* CoPdP(111) surface (P4/nmm), non-spin-polarized: r2SCAN work function 5.00 eV
* CaOs2O6 (R32): r2SCAN net moment 0.00 μB/atom
* NbFeGe (Pnma): r2SCAN volume 14.8 Å³/atom
* YOS (I4/mmm): PBE volume 18.0 Å³/atom